compound	space group	case	method	remark	result
Al2Ni3PdTi2	P3m1, no. 156	-	r²SCAN	-	calculated density 6.521 g/cc; average nearest-neighbor distance ⟨dNN⟩ 2.442 Å; unit cell dimension a 4.039 Å; c-axis lattice parameter 7.789 Å; average Ti-site bond length (14 nearest neighbors) 2.816 Å
Mo2TiVO8	Cmmm	-	r²SCAN	not the ground state	calculated density 5.464 g/cc; average nearest-neighbor distance ⟨dNN⟩ 1.951 Å; unit cell dimension a 6.575 Å; unit cell dimension b 6.756 Å; c-axis lattice parameter 5.729 Å; average Mo-site bond length (6 nearest neighbors) 1.996 Å
Zn8NbMn3	P3m1, no. 156	-	r²SCAN	-	calculated density 7.406 g/cc; average nearest-neighbor distance ⟨dNN⟩ 2.586 Å; unit cell dimension a 4.985 Å; c-axis lattice parameter 8.134 Å; average Mn-site bond length (16 nearest neighbors) 2.957 Å
Mo2Ti2Nb3	R-3m, no. 166	-	r²SCAN	-	calculated density 7.961 g/cc; average nearest-neighbor distance ⟨dNN⟩ 2.656 Å; unit cell dimension a 4.607 Å; c-axis lattice parameter 19.29 Å; average Ti-site bond length (14 nearest neighbors) 2.986 Å
AlIn2AsSb2	F222, no. 22	-	GGA-PBEsol	-	calculated density 6.637 g/cc; average nearest-neighbor distance ⟨dNN⟩ 2.806 Å; unit cell dimension a 3.082 Å; unit cell dimension b 7.838 Å; c-axis lattice parameter 23.82 Å; average As-site bond length (4 nearest neighbors) 2.820 Å
NbLu3O7	Cmcm, no. 63	-	r²SCAN	-	calculated density 8.827 g/cc; average nearest-neighbor distance ⟨dNN⟩ 2.063 Å; unit cell dimension a 10.36 Å; unit cell dimension b 7.208 Å; c-axis lattice parameter 7.354 Å; average distance from the Lu site to the atoms in its nearest-neighbour shell 2.299 Å
InTa3Bi5	P6/mmm	-	r²SCAN	-	calculated density 10.71 g/cc; average nearest-neighbor distance ⟨dNN⟩ 3.067 Å; unit cell dimension a 5.821 Å; c-axis lattice parameter 9.000 Å; average Ta-site bond length (10 nearest neighbors) 2.951 Å
RbIF6	R-3m	-	r²SCAN	-	calculated density 3.903 g/cc; average nearest-neighbor distance ⟨dNN⟩ 2.111 Å; unit cell dimension a 7.851 Å; c-axis lattice parameter 7.804 Å; average distance from the F site to the atoms in its nearest-neighbour shell 1.992 Å
Sn2ScLiO6	R3, no. 146	-	GGA-PBEsol	-	calculated density 5.558 g/cc; average nearest-neighbor distance ⟨dNN⟩ 2.045 Å; unit cell dimension a 5.312 Å; c-axis lattice parameter 14.13 Å; average Sn-site bond length (6 nearest neighbors) 2.085 Å
PtIrBaS6	P312, no. 149	-	r²SCAN	-	calculated density 5.224 g/cc; average nearest-neighbor distance ⟨dNN⟩ 2.431 Å; unit cell dimension a 6.152 Å; c-axis lattice parameter 6.953 Å; average S-site bond length (2 nearest neighbors) 2.345 Å
Sn2SSe	R3m	-	rVV10	-	calculated density 5.038 g/cc; average nearest-neighbor distance ⟨dNN⟩ 2.805 Å; unit cell dimension a 4.108 Å; c-axis lattice parameter 23.57 Å; average Sn-site bond length (3 nearest neighbors) 2.805 Å
Bi2SrS4	R3m, no. 160	R3m order with 10% unlike pairs	r2SCAN+D3(BJ)	-	calculated density 5.809 g/cc; average nearest-neighbor distance ⟨dNN⟩ 2.819 Å; unit cell dimension a 4.106 Å; c-axis lattice parameter 74.46 Å